Simulation summary

crystal & symmetry & method & result \\
\hline
Cu1 Rh4 Zr3 & #47 & r2SCAN meta-GGA & ε″ (interband, 0.5 eV) 27; ε″ (interband, 0.75 eV) 28; ε″ (interband, 1 eV) 28; ε″ (interband, 1.25 eV) 22; ε″ (interband, 1.5 eV) 22; ε″ (interband, 2 eV) 22 \\
In1 Mg1 Sn6 & #123 & r2SCAN meta-GGA & ε″ (interband, 3 eV) 8.1; ε″ (interband, 5 eV) 1.6 \\
Ir3 Ni3 Ta2 & #47 & r2SCAN meta-GGA & ε″ (interband, 3 eV) 26; ε″ (interband, 5 eV) 10 \\
Y6Rh5Ga & Immm & r2SCAN meta-GGA & ε″ (interband, 3 eV) 9.4; ε″ (interband, 5 eV) 9.8 \\
ScZr2N3 & P-3m1 & r2SCAN meta-GGA & ε″ (interband, 0.5 eV) 1.6; ε″ (interband, 0.75 eV) 54; ε″ (interband, 1 eV) 15; ε″ (interband, 1.25 eV) 6.4; ε″ (interband, 1.5 eV) 3.4; ε″ (interband, 2 eV) 1.3 \\
Ce1 Co1 Os1 & #74 & r2SCAN meta-GGA & ε″ (interband, 3 eV) 22; ε″ (interband, 5 eV) 9.3 \\
millerite (nickel monosulfide) & #160 & r2SCAN meta-GGA & ε″ (interband, 3 eV) 8.2; ε″ (interband, 5 eV) 6.1 \\
LaTi2Co2 & I4/mmm & r2SCAN meta-GGA & ε″ (interband, 3 eV) 18; ε″ (interband, 5 eV) 9.6 \\
P1 S2 Sc3 & #71 & r2SCAN meta-GGA & ε″ (interband, 0.5 eV) 14; ε″ (interband, 0.75 eV) 13; ε″ (interband, 1 eV) 4.0; ε″ (interband, 1.25 eV) 2.3; ε″ (interband, 1.5 eV) 1.8; ε″ (interband, 2 eV) 2.0 \\
Sr6IrPt & Amm2 & r²SCAN+rVV10 & ε″ (interband, 0.5 eV) 43; ε″ (interband, 0.75 eV) 31; ε″ (interband, 1 eV) 25; ε″ (interband, 1.25 eV) 20; ε″ (interband, 1.5 eV) 14; ε″ (interband, 2 eV) 11 \\
Ag1 Y4 Zn3 & #166 & r2SCAN meta-GGA & ε″ (interband, 0.5 eV) 41; ε″ (interband, 0.75 eV) 18; ε″ (interband, 1 eV) 15; ε″ (interband, 1.25 eV) 15; ε″ (interband, 1.5 eV) 16; ε″ (interband, 2 eV) 14 \\
In2 Ir1 Pd1 Sr1 & #129 & r2SCAN meta-GGA & ε″ (interband, 3 eV) 7.1; ε″ (interband, 5 eV) 3.7 \\